Simulation summary

| Crystal | Symmetry | Functional | Remark | Result |
|---|---|---|---|---|
| SnCN2 | P6_3/mmc, hexagonal | GGA-PBEsol | without LO-TO splitting | highest zone-center phonon 2129 cm⁻¹ |
| HfSiCSn | P3m1, trigonal | GGA-PBEsol | - | volume 18.4 Å³ per atom |